Calculations on an O atom (bonded to 2 In and 2 Ga; to 2 In, 1 Ga and 1 Zn without the defect; 3.61 Å from the defect) at interstitial H (charge -1; as H on metal; nearest metals Zn at 1.7 Å, In at 1.8 Å, Zn at 2.9 Å, Ga at 3.2 Å and In at 3.4 Å) in a-InGaZnO4 (cooling rate 270 K/ps) with r²SCAN (remark: such values missed their lab check; a learned potential made the glass; usually not the lowest form at this charge; includes a lasting rearrangement of the glass) yield a quadrupole coupling C_Q of ¹⁷O of 1.48 MHz and a field-gradient asymmetry η of 0.83.